Simulation summary

1. C$_{3}$H$_{5}$AuClN [P2$_{1}$/m], at 0.5 gigapascals: HSE06+D3(BJ) minimum optical phonon frequency ω$_{min}$ at the Γ point (imaginary modes negative) 32.61 1/cm